Relaxed structures from a DFT study of the Ti adatom on Si/Ti-terminated C54 TiSi2(100)

They can include metastable forms and reference structures, such as a clean host or a free molecule. Learned potentials proposed many of the starting structures, and made any amorphous part.

A slab (Si128Ti65), relaxed in r2SCAN with the first 72 atoms held:
193
Lattice="5.2986 -17.7573 0 12.2616 11.8382 0 0 0 23" pbc="T T F"
Ti 5.403 -14.798 6.5
Si 9.397 -12.8 6.5
Si 7.54 -10.876 6.5
Ti 5.611 -8.879 6.5
Ti 11.534 -8.879 6.5
Si 3.682 -6.881 6.5
Si 9.605 -6.881 6.5
Si 15.527 -6.881 6.5
Si 1.825 -4.957 6.5
Si 7.747 -4.957 6.5
Si 13.67 -4.957 6.5
Ti 5.819 -2.96 6.5
Ti 11.742 -2.96 6.5
Si 3.89 -0.962 6.5
Si 9.813 -0.962 6.5
Si 15.736 -0.962 6.5
Si 2.033 0.962 6.5
Si 7.956 0.962 6.5
Si 13.878 0.962 6.5
Ti 6.027 2.96 6.5
Ti 11.95 2.96 6.5
Si 10.021 4.957 6.5
Si 8.164 6.881 6.5
Ti 12.158 8.879 6.5
Si 7.435 -13.836 7.695
Ti 5.507 -11.838 7.695
Si 3.578 -9.84 7.695
Si 9.501 -9.84 7.695
Si 7.643 -7.917 7.695
Si 13.566 -7.917 7.695
Ti 5.715 -5.919 7.695
Ti 11.637 -5.919 7.695
Si 3.786 -3.921 7.695
Si 9.709 -3.921 7.695
Si 15.631 -3.921 7.695
Si 1.929 -1.998 7.695
Si 7.851 -1.998 7.695
Si 13.774 -1.998 7.695
Ti 0 0 7.695
Ti 5.923 0 7.695
Ti 11.845 0 7.695
Si 3.994 1.998 7.695
Si 9.917 1.998 7.695
Si 8.06 3.921 7.695
Si 13.982 3.921 7.695
Ti 6.131 5.919 7.695
Ti 12.054 5.919 7.695
Si 10.125 7.917 7.695
Si 6.331 -15.759 8.889
Si 4.474 -13.836 8.889
Ti 8.468 -11.838 8.889
Si 6.539 -9.84 8.889
Si 12.462 -9.84 8.889
Si 4.682 -7.917 8.889
Si 10.605 -7.917 8.889
Ti 2.753 -5.919 8.889
Ti 8.676 -5.919 8.889
Ti 14.599 -5.919 8.889
Si 6.747 -3.921 8.889
Si 12.67 -3.921 8.889
Si 4.89 -1.998 8.889
Si 10.813 -1.998 8.889
Ti 2.961 0 8.889
Ti 8.884 0 8.889
Ti 14.807 0 8.889
Si 6.955 1.998 8.889
Si 12.878 1.998 8.889
Si 5.098 3.921 8.889
Si 11.021 3.921 8.889
Ti 9.092 5.919 8.889
Si 13.086 7.917 8.889
Si 11.229 9.84 8.889
Si 10.514 -10.835 10.042
Si 6.838 -0.98 10.041
Si 7.047 4.943 10.045
Si 6.426 -12.816 10.07
Si 4.595 -10.865 10.064
Ti 8.58 -8.881 10.078
Ti 14.495 -8.865 10.073
Si 6.628 -6.91 10.058
Si 12.542 -6.877 10.07
Si 4.8 -4.944 10.061
Si 10.717 -4.929 10.061
Si 16.65 -4.925 10.075
Ti 2.846 -2.965 10.073
Ti 8.774 -2.953 10.071
Ti 14.71 -2.96 10.081
Si 0.915 -0.974 10.093
Si 12.757 -0.985 10.064
Si 5.005 0.957 10.057
Si 10.93 0.98 10.067
Ti 3.074 2.936 10.075
Ti 8.98 2.969 10.064
Ti 14.912 2.951 10.071
Si 12.971 4.931 10.061
Si 11.144 6.883 10.069
Si 9.417 -12.762 11.249
Ti 5.388 -14.783 11.345
Si 7.558 -10.909 11.272
Ti 5.619 -8.888 11.327
Ti 11.525 -8.881 11.338
Si 3.698 -6.864 11.27
Si 9.601 -6.854 11.273
Si 15.576 -6.845 11.306
Si 1.839 -4.993 11.289
Si 7.719 -4.975 11.266
Si 13.664 -4.97 11.288
Ti 5.82 -2.952 11.296
Ti 11.726 -2.956 11.339
Si 3.882 -0.954 11.274
Si 9.803 -0.931 11.28
Si 15.736 -0.935 11.29
Si 7.939 0.939 11.262
Si 13.858 0.928 11.278
Si 2.029 0.952 11.348
Ti 6.036 2.958 11.28
Ti 11.947 2.962 11.332
Si 10.009 4.971 11.273
Si 8.157 6.845 11.265
Ti 12.175 8.851 11.331
Si 7.625 -13.893 12.353
Si 3.524 -9.846 12.434
Si 7.718 -7.957 12.437
Si 13.699 -7.894 12.378
Si 3.751 -3.909 12.44
Si 9.594 -3.873 12.428
Si 13.822 -2.018 12.442
Si 9.817 2.029 12.401
Si 14.055 3.889 12.438
Si 9.965 7.938 12.385
Ti 5.525 -11.866 12.508
Ti 11.425 -11.797 12.455
Si 9.507 -9.884 12.512
Ti 5.733 -5.972 12.534
Ti 11.589 -5.86 12.522
Si 15.638 -3.92 12.538
Si 1.927 -1.999 12.516
Si 7.839 -1.95 12.47
Ti 5.923 -0.015 12.459
Ti 11.823 0.02 12.537
Si 4.036 1.971 12.465
Si 8.033 3.953 12.468
Ti 12.069 5.888 12.51
Ti 17.555 -5.913 12.564
Si 10.368 -7.816 13.631
Si 6.843 -3.964 13.613
Si 4.284 -13.738 13.727
Ti 8.435 -11.892 13.665
Si 6.677 -9.931 13.695
Si 4.596 -7.912 13.73
Ti 2.8 -5.958 13.662
Ti 8.631 -5.896 13.674
Ti 14.527 -5.899 13.692
Si 12.739 -3.942 13.747
Si 4.921 -2.006 13.709
Si 10.644 -1.909 13.729
Ti 3.069 -0.025 13.685
Ti 8.873 0.042 13.659
Ti 14.772 0.009 13.671
Si 6.93 1.933 13.721
Si 12.973 1.957 13.734
Si 5.124 4.032 13.709
Si 10.874 3.966 13.724
Ti 9.133 5.911 13.666
Si 13.324 7.816 13.706
Si 12.491 -10.099 13.997
Si 6.459 -16.273 14.356
Si 6.519 -13.583 14.421
Si 12.532 -7.418 14.423
Si 11.132 7.494 14.403
Si 4.517 -10.534 14.599
Si 6.765 -7.401 14.647
Si 4.749 -4.611 14.613
Si 10.54 -4.43 14.617
Si 12.819 -1.357 14.624
Si 10.769 1.509 14.606
Si 13.062 4.56 14.599
Ti 14.509 -8.833 14.748
Si 11.128 10.525 14.678
Ti 2.659 -8.897 14.839
Ti 2.926 -2.94 14.84
Ti 8.629 -2.816 14.833
Si 1.13 -1.141 14.816
Ti 3.277 2.807 14.809
Ti 8.794 3.087 14.822
Si 10.489 -10.993 14.923
Ti 8.66 -9.029 14.854
Si 16.488 -4.774 14.912
Ti 14.695 -2.97 14.859
Si 6.766 -0.93 14.864
Si 7.06 5.11 14.919
Si 5.117 0.858 14.996
Ti 6.035 3.029 15.889

A slab (Si128Ti65), relaxed in r2SCAN with the first 72 atoms held:
193
Lattice="5.2986 -17.7573 0 12.2616 11.8382 0 0 0 23" pbc="T T F"
Ti 5.403 -14.798 6.5
Si 9.397 -12.8 6.5
Si 7.54 -10.876 6.5
Ti 5.611 -8.879 6.5
Ti 11.534 -8.879 6.5
Si 3.682 -6.881 6.5
Si 9.605 -6.881 6.5
Si 15.527 -6.881 6.5
Si 1.825 -4.957 6.5
Si 7.747 -4.957 6.5
Si 13.67 -4.957 6.5
Ti 5.819 -2.96 6.5
Ti 11.742 -2.96 6.5
Si 3.89 -0.962 6.5
Si 9.813 -0.962 6.5
Si 15.736 -0.962 6.5
Si 2.033 0.962 6.5
Si 7.956 0.962 6.5
Si 13.878 0.962 6.5
Ti 6.027 2.96 6.5
Ti 11.95 2.96 6.5
Si 10.021 4.957 6.5
Si 8.164 6.881 6.5
Ti 12.158 8.879 6.5
Si 7.435 -13.836 7.695
Ti 5.507 -11.838 7.695
Si 3.578 -9.84 7.695
Si 9.501 -9.84 7.695
Si 7.643 -7.917 7.695
Si 13.566 -7.917 7.695
Ti 5.715 -5.919 7.695
Ti 11.637 -5.919 7.695
Si 3.786 -3.921 7.695
Si 9.709 -3.921 7.695
Si 15.631 -3.921 7.695
Si 1.929 -1.998 7.695
Si 7.851 -1.998 7.695
Si 13.774 -1.998 7.695
Ti 0 0 7.695
Ti 5.923 0 7.695
Ti 11.845 0 7.695
Si 3.994 1.998 7.695
Si 9.917 1.998 7.695
Si 8.06 3.921 7.695
Si 13.982 3.921 7.695
Ti 6.131 5.919 7.695
Ti 12.054 5.919 7.695
Si 10.125 7.917 7.695
Si 6.331 -15.759 8.889
Si 4.474 -13.836 8.889
Ti 8.468 -11.838 8.889
Si 6.539 -9.84 8.889
Si 12.462 -9.84 8.889
Si 4.682 -7.917 8.889
Si 10.605 -7.917 8.889
Ti 2.753 -5.919 8.889
Ti 8.676 -5.919 8.889
Ti 14.599 -5.919 8.889
Si 6.747 -3.921 8.889
Si 12.67 -3.921 8.889
Si 4.89 -1.998 8.889
Si 10.813 -1.998 8.889
Ti 2.961 0 8.889
Ti 8.884 0 8.889
Ti 14.807 0 8.889
Si 6.955 1.998 8.889
Si 12.878 1.998 8.889
Si 5.098 3.921 8.889
Si 11.021 3.921 8.889
Ti 9.092 5.919 8.889
Si 13.086 7.917 8.889
Si 11.229 9.84 8.889
Si 12.758 -0.979 10.048
Si 11.14 6.883 10.049
Si 6.416 -12.808 10.07
Si 4.581 -10.856 10.065
Si 10.518 -10.844 10.068
Ti 8.569 -8.876 10.076
Si 6.629 -6.901 10.056
Si 12.556 -6.904 10.068
Si 4.796 -4.951 10.058
Si 10.725 -4.957 10.073
Si 16.653 -4.927 10.082
Ti 2.86 -2.959 10.075
Ti 8.782 -2.967 10.059
Ti 14.704 -2.958 10.085
Si 0.92 -0.983 10.082
Si 6.841 -0.974 10.069
Si 5.014 0.963 10.069
Si 10.926 0.976 10.053
Ti 3.066 2.957 10.078
Ti 8.988 2.952 10.069
Ti 14.905 2.97 10.059
Si 7.042 4.934 10.081
Si 12.974 4.954 10.053
Ti 9.202 8.869 10.076
Ti 5.388 -14.767 11.339
Si 9.413 -12.757 11.286
Si 7.519 -10.89 11.281
Ti 5.605 -8.87 11.323
Si 3.669 -6.869 11.283
Si 9.601 -6.863 11.281
Si 15.583 -6.857 11.293
Si 1.84 -4.968 11.278
Si 7.755 -4.993 11.279
Si 13.675 -4.989 11.288
Ti 5.826 -2.972 11.31
Ti 11.743 -2.954 11.307
Si 3.885 -0.951 11.295
Si 9.81 -0.946 11.271
Si 15.708 -0.931 11.275
Si 1.974 0.949 11.33
Si 7.979 0.936 11.283
Si 13.85 0.952 11.267
Ti 11.938 2.966 11.285
Si 10.019 4.969 11.275
Si 8.155 6.85 11.288
Ti 12.183 8.852 11.313
Ti 11.537 -8.877 11.363
Ti 6.026 2.95 11.358
Si 7.581 -13.868 12.405
Si 3.428 -9.767 12.394
Si 9.417 -9.811 12.433
Si 13.691 -7.972 12.426
Ti 5.721 -5.93 12.449
Si 9.643 -3.912 12.424
Si 7.944 -2.041 12.426
Ti 11.834 -0.008 12.448
Si 3.896 1.959 12.413
Si 8.162 3.869 12.427
Ti 12.046 5.92 12.422
Ti 5.457 -11.785 12.506
Si 7.627 -7.885 12.492
Ti 11.662 -5.977 12.534
Si 3.808 -3.975 12.466
Si 15.607 -3.896 12.477
Si 1.951 -2.056 12.541
Si 13.737 -1.931 12.479
Ti 5.939 -0.006 12.511
Si 9.943 1.964 12.485
Si 13.955 3.96 12.454
Si 10.134 7.856 12.463
Ti 6.131 5.903 12.579
Ti 5.303 -17.711 12.66
Ti 2.764 -5.937 13.644
Si 12.808 -3.985 13.602
Si 4.761 -1.975 13.646
Si 11.251 9.766 13.564
Si 4.235 -13.733 13.673
Ti 8.454 -11.817 13.692
Si 6.666 -9.885 13.67
Ti 8.704 -5.921 13.67
Ti 14.618 -5.948 13.687
Ti 2.981 -0.045 13.689
Ti 8.902 -0.034 13.669
Ti 14.79 0.061 13.655
Si 7.132 1.898 13.748
Si 12.889 1.946 13.677
Si 11.001 3.998 13.675
Ti 9.09 5.884 13.688
Si 13.166 7.762 13.747
Si 12.616 -9.919 13.781
Si 10.481 -7.876 13.756
Si 6.776 -4.039 13.797
Si 10.838 -1.954 13.79
Si 4.902 3.965 13.793
Si 4.638 -7.746 13.869
Si 6.425 -13.321 14.4
Si 4.46 -10.255 14.519
Si 10.372 -10.369 14.631
Si 12.72 -7.429 14.61
Si 10.692 -4.546 14.562
Si 6.899 -1.422 14.557
Si 4.936 1.367 14.557
Si 7.168 4.385 14.595
Ti 2.89 2.777 14.733
Ti 8.455 -8.741 14.848
Si 16.393 -4.388 14.759
Ti 2.944 -3.143 14.809
Ti 8.798 -2.979 14.8
Ti 14.505 -2.745 14.836
Ti 9.152 2.842 14.821
Ti 14.76 3.128 14.79
Si 12.864 5.036 14.846
Ti 9.381 8.784 14.847
Si 6.593 -6.811 14.931
Si 4.881 -5.085 14.898
Si 12.664 -0.8 14.923
Si 11.019 0.957 14.875
Si 11.239 6.843 14.897
Si 1.136 -1.371 15.007
Si 1.052 0.984 15.145
Ti 16.393 -6.703 15.641

A slab (Si128Ti65), relaxed in r2SCAN with the first 72 atoms held:
193
Lattice="5.2986 -17.7573 0 12.2616 11.8382 0 0 0 23" pbc="T T F"
Ti 5.403 -14.798 6.5
Si 9.397 -12.8 6.5
Si 7.54 -10.876 6.5
Ti 5.611 -8.879 6.5
Ti 11.534 -8.879 6.5
Si 3.682 -6.881 6.5
Si 9.605 -6.881 6.5
Si 15.527 -6.881 6.5
Si 1.825 -4.957 6.5
Si 7.747 -4.957 6.5
Si 13.67 -4.957 6.5
Ti 5.819 -2.96 6.5
Ti 11.742 -2.96 6.5
Si 3.89 -0.962 6.5
Si 9.813 -0.962 6.5
Si 15.736 -0.962 6.5
Si 2.033 0.962 6.5
Si 7.956 0.962 6.5
Si 13.878 0.962 6.5
Ti 6.027 2.96 6.5
Ti 11.95 2.96 6.5
Si 10.021 4.957 6.5
Si 8.164 6.881 6.5
Ti 12.158 8.879 6.5
Si 7.435 -13.836 7.695
Ti 5.507 -11.838 7.695
Si 3.578 -9.84 7.695
Si 9.501 -9.84 7.695
Si 7.643 -7.917 7.695
Si 13.566 -7.917 7.695
Ti 5.715 -5.919 7.695
Ti 11.637 -5.919 7.695
Si 3.786 -3.921 7.695
Si 9.709 -3.921 7.695
Si 15.631 -3.921 7.695
Si 1.929 -1.998 7.695
Si 7.851 -1.998 7.695
Si 13.774 -1.998 7.695
Ti 0 0 7.695
Ti 5.923 0 7.695
Ti 11.845 0 7.695
Si 3.994 1.998 7.695
Si 9.917 1.998 7.695
Si 8.06 3.921 7.695
Si 13.982 3.921 7.695
Ti 6.131 5.919 7.695
Ti 12.054 5.919 7.695
Si 10.125 7.917 7.695
Si 6.331 -15.759 8.889
Si 4.474 -13.836 8.889
Ti 8.468 -11.838 8.889
Si 6.539 -9.84 8.889
Si 12.462 -9.84 8.889
Si 4.682 -7.917 8.889
Si 10.605 -7.917 8.889
Ti 2.753 -5.919 8.889
Ti 8.676 -5.919 8.889
Ti 14.599 -5.919 8.889
Si 6.747 -3.921 8.889
Si 12.67 -3.921 8.889
Si 4.89 -1.998 8.889
Si 10.813 -1.998 8.889
Ti 2.961 0 8.889
Ti 8.884 0 8.889
Ti 14.807 0 8.889
Si 6.955 1.998 8.889
Si 12.878 1.998 8.889
Si 5.098 3.921 8.889
Si 11.021 3.921 8.889
Ti 9.092 5.919 8.889
Si 13.086 7.917 8.889
Si 11.229 9.84 8.889
Ti 8.371 -14.767 10.044
Si 6.417 -12.775 10.045
Si 16.634 -4.926 10.049
Si 10.933 0.972 10.041
Si 4.577 -10.866 10.075
Si 10.514 -10.852 10.088
Ti 2.643 -8.858 10.077
Ti 8.568 -8.884 10.094
Si 6.625 -6.914 10.076
Si 12.557 -6.898 10.068
Si 10.731 -4.961 10.067
Si 4.787 -4.929 10.091
Ti 8.778 -2.975 10.072
Ti 14.702 -2.96 10.076
Ti 2.851 -2.935 10.086
Si 0.906 -0.98 10.051
Si 6.838 -0.968 10.066
Si 12.77 -1.002 10.052
Si 5.006 0.971 10.071
Ti 8.991 2.951 10.07
Si 7.055 4.943 10.088
Si 12.969 4.96 10.053
Si 11.138 6.887 10.059
Ti 9.206 8.858 10.073
Ti 5.38 -14.762 11.248
Si 2.027 0.927 11.205
Si 9.475 -12.799 11.321
Si 7.52 -10.88 11.312
Ti 5.61 -8.899 11.328
Ti 11.525 -8.867 11.344
Si 3.691 -6.869 11.342
Si 9.59 -6.868 11.289
Si 15.56 -6.843 11.278
Si 7.664 -4.983 11.314
Si 13.677 -4.971 11.258
Si 1.826 -4.946 11.281
Ti 11.738 -2.951 11.332
Ti 5.785 -2.924 11.337
Si 3.857 -0.924 11.307
Si 9.823 -0.932 11.266
Si 15.719 -0.943 11.286
Si 7.973 0.945 11.277
Si 13.872 0.928 11.276
Ti 6.055 2.937 11.323
Ti 11.96 2.943 11.279
Si 10.042 4.938 11.272
Ti 12.161 8.896 11.303
Si 8.168 6.862 11.356
Si 7.454 -13.677 12.338
Si 3.385 -9.772 12.392
Si 13.785 -8.017 12.363
Si 9.565 -3.948 12.377
Si 8.008 -2.017 12.381
Ti 11.868 -0.064 12.442
Si 3.823 2.075 12.352
Ti 12.049 5.932 12.434
Ti 5.292 -17.672 12.533
Si 9.52 -9.861 12.537
Si 7.599 -7.908 12.53
Ti 11.659 -5.959 12.488
Si 3.759 -3.88 12.532
Si 15.616 -3.937 12.501
Si 13.78 -1.985 12.525
Si 1.869 -1.913 12.528
Ti 5.93 -0.001 12.49
Si 9.967 1.93 12.467
Si 8.096 3.914 12.481
Si 13.951 3.967 12.472
Si 10.159 7.873 12.492
Ti 5.467 -11.815 12.558
Ti 5.679 -5.903 12.602
Ti 6.157 5.89 12.582
Si 6.562 -15.629 13.287
Ti 14.487 -5.972 13.636
Si 12.864 -3.994 13.6
Si 11.075 3.897 13.616
Si 13.13 7.877 13.629
Si 4.433 -13.873 13.724
Ti 8.412 -11.829 13.727
Si 6.676 -9.874 13.743
Si 10.409 -7.85 13.676
Ti 2.67 -5.884 13.674
Ti 8.695 -5.917 13.692
Si 4.621 -1.871 13.709
Ti 8.86 -0.011 13.665
Ti 14.886 -0.008 13.687
Ti 2.91 0.1 13.702
Si 12.893 1.823 13.731
Si 7.19 1.96 13.662
Ti 9.238 5.858 13.703
Si 11.222 10.038 13.821
Si 10.798 -1.743 14.013
Si 12.623 -10.398 14.356
Si 12.616 -7.684 14.385
Si 10.715 -4.452 14.427
Si 6.835 -1.588 14.4
Si 5.003 1.573 14.359
Si 4.461 -10.086 14.464
Si 4.516 -7.233 14.634
Ti 8.44 -14.684 14.735
Si 6.801 -4.549 14.65
Ti 8.765 -3.005 14.749
Si 6.467 -13.248 14.769
Ti 14.737 -3.002 14.815
Ti 2.676 -2.843 14.842
Ti 9.185 2.835 14.801
Ti 14.708 3.166 14.803
Si 7.342 4.631 14.8
Si 5.062 4.669 14.801
Ti 9.361 8.737 14.805
Si 10.386 -10.669 14.921
Ti 8.578 -8.877 14.871
Si 6.783 -7.078 14.897
Si 4.52 -4.65 14.876
Si 12.839 -0.931 14.919
Si 10.999 0.753 14.877
Si 12.774 5.071 14.872
Si 11.319 6.986 14.887
Si 16.342 -5.271 15.027
Si 0.875 -0.753 15.006
Ti 6.067 -15.871 15.578

A slab (Si128Ti65), relaxed in r2SCAN with the first 72 atoms held:
193
Lattice="5.2986 -17.7573 0 12.2616 11.8382 0 0 0 23" pbc="T T F"
Ti 5.403 -14.798 6.5
Si 9.397 -12.8 6.5
Si 7.54 -10.876 6.5
Ti 5.611 -8.879 6.5
Ti 11.534 -8.879 6.5
Si 3.682 -6.881 6.5
Si 9.605 -6.881 6.5
Si 15.527 -6.881 6.5
Si 1.825 -4.957 6.5
Si 7.747 -4.957 6.5
Si 13.67 -4.957 6.5
Ti 5.819 -2.96 6.5
Ti 11.742 -2.96 6.5
Si 3.89 -0.962 6.5
Si 9.813 -0.962 6.5
Si 15.736 -0.962 6.5
Si 2.033 0.962 6.5
Si 7.956 0.962 6.5
Si 13.878 0.962 6.5
Ti 6.027 2.96 6.5
Ti 11.95 2.96 6.5
Si 10.021 4.957 6.5
Si 8.164 6.881 6.5
Ti 12.158 8.879 6.5
Si 7.435 -13.836 7.695
Ti 5.507 -11.838 7.695
Si 3.578 -9.84 7.695
Si 9.501 -9.84 7.695
Si 7.643 -7.917 7.695
Si 13.566 -7.917 7.695
Ti 5.715 -5.919 7.695
Ti 11.637 -5.919 7.695
Si 3.786 -3.921 7.695
Si 9.709 -3.921 7.695
Si 15.631 -3.921 7.695
Si 1.929 -1.998 7.695
Si 7.851 -1.998 7.695
Si 13.774 -1.998 7.695
Ti 0 0 7.695
Ti 5.923 0 7.695
Ti 11.845 0 7.695
Si 3.994 1.998 7.695
Si 9.917 1.998 7.695
Si 8.06 3.921 7.695
Si 13.982 3.921 7.695
Ti 6.131 5.919 7.695
Ti 12.054 5.919 7.695
Si 10.125 7.917 7.695
Si 6.331 -15.759 8.889
Si 4.474 -13.836 8.889
Ti 8.468 -11.838 8.889
Si 6.539 -9.84 8.889
Si 12.462 -9.84 8.889
Si 4.682 -7.917 8.889
Si 10.605 -7.917 8.889
Ti 2.753 -5.919 8.889
Ti 8.676 -5.919 8.889
Ti 14.599 -5.919 8.889
Si 6.747 -3.921 8.889
Si 12.67 -3.921 8.889
Si 4.89 -1.998 8.889
Si 10.813 -1.998 8.889
Ti 2.961 0 8.889
Ti 8.884 0 8.889
Ti 14.807 0 8.889
Si 6.955 1.998 8.889
Si 12.878 1.998 8.889
Si 5.098 3.921 8.889
Si 11.021 3.921 8.889
Ti 9.092 5.919 8.889
Si 13.086 7.917 8.889
Si 11.229 9.84 8.889
Si 6.425 -12.792 10.034
Si 4.59 -10.877 10.04
Si 16.643 -4.939 10.046
Ti 8.372 -14.769 10.062
Si 10.509 -10.847 10.08
Ti 2.658 -8.902 10.069
Ti 8.568 -8.874 10.078
Si 6.624 -6.885 10.057
Si 12.548 -6.903 10.064
Si 4.787 -4.912 10.057
Si 10.719 -4.945 10.065
Ti 14.704 -2.984 10.058
Ti 2.846 -2.944 10.098
Ti 8.781 -2.95 10.071
Si 0.906 -1.004 10.058
Si 6.834 -0.973 10.072
Si 12.762 -0.985 10.064
Si 5.012 0.971 10.07
Si 10.935 0.993 10.063
Ti 8.987 2.965 10.084
Si 7.044 4.931 10.081
Si 12.98 4.934 10.073
Si 11.156 6.876 10.072
Ti 9.207 8.863 10.069
Ti 5.38 -14.762 11.246
Si 13.645 -4.995 11.249
Si 1.998 0.92 11.208
Si 9.445 -12.765 11.316
Si 7.507 -10.872 11.283
Ti 5.6 -8.892 11.284
Ti 11.501 -8.858 11.337
Si 3.702 -6.872 11.266
Si 9.57 -6.862 11.288
Si 15.547 -6.838 11.282
Si 1.858 -4.972 11.297
Si 7.739 -4.971 11.283
Ti 5.802 -2.951 11.347
Ti 11.736 -2.962 11.324
Si 15.738 -0.956 11.255
Si 3.857 -0.932 11.312
Si 9.844 -0.922 11.276
Si 7.97 0.938 11.284
Si 13.884 0.916 11.281
Si 10.043 4.97 11.296
Si 8.127 6.854 11.31
Ti 11.972 2.95 11.354
Ti 6.042 2.953 11.361
Ti 12.178 8.881 11.359
Si 3.818 2.029 12.336
Si 7.456 -13.704 12.367
Ti 5.496 -11.899 12.447
Si 3.586 -9.934 12.425
Si 13.74 -7.996 12.372
Ti 5.679 -5.842 12.445
Si 15.598 -3.983 12.431
Si 9.634 -3.904 12.443
Si 13.873 -2.056 12.393
Si 7.967 -2.006 12.405
Si 14.141 3.836 12.413
Si 10.03 7.871 12.383
Si 9.431 -9.839 12.478
Si 7.588 -7.878 12.47
Ti 11.602 -5.921 12.509
Ti 5.912 0.031 12.493
Si 9.883 2.018 12.457
Si 8.065 3.935 12.539
Ti 12.121 5.84 12.536
Ti 11.436 -11.787 12.565
Ti 17.551 -5.894 12.567
Si 3.78 -3.898 12.561
Si 1.905 -1.94 12.582
Ti 11.875 -0.027 12.55
Si 6.543 -15.667 13.287
Ti 14.465 -5.959 13.646
Si 6.36 -9.841 13.696
Si 10.316 -7.881 13.699
Si 4.77 -7.82 13.669
Ti 2.794 -5.98 13.672
Ti 8.655 -5.907 13.656
Si 12.774 -3.971 13.677
Si 4.669 -1.834 13.7
Ti 14.847 -0.087 13.658
Ti 8.926 -0.018 13.675
Ti 2.92 0.113 13.737
Si 7.172 1.894 13.69
Ti 9.163 5.908 13.706
Si 13.325 7.794 13.653
Si 4.501 -13.899 13.756
Ti 8.284 -11.784 13.758
Si 10.729 -1.97 13.754
Si 13.087 1.85 13.793
Si 10.959 3.943 13.787
Si 6.758 -4.109 13.942
Si 11.201 10.029 13.934
Si 4.995 4.402 14.16
Si 12.516 -7.59 14.352
Si 4.961 1.7 14.407
Si 6.874 -1.421 14.485
Si 11.165 7.382 14.469
Si 10.628 -4.589 14.605
Si 12.958 -1.56 14.606
Si 10.871 1.349 14.644
Si 13.215 4.29 14.598
Si 10.235 -10.505 14.74
Ti 8.269 -14.622 14.776
Si 12.54 -10.562 14.788
Ti 2.974 -9.132 14.777
Ti 8.319 -8.773 14.806
Ti 14.887 -3.227 14.784
Ti 8.76 -2.974 14.819
Ti 9.17 8.805 14.754
Si 4.787 -11.265 14.943
Si 6.508 -6.597 14.897
Ti 2.833 -2.929 14.879
Ti 8.989 2.97 14.862
Si 7.191 4.773 14.916
Si 4.757 -4.863 14.959
Si 16.335 -5.464 15.149
Si 0.907 -0.804 15.051
Si 6.316 -13.091 15.191
Ti 5.953 -15.825 15.573
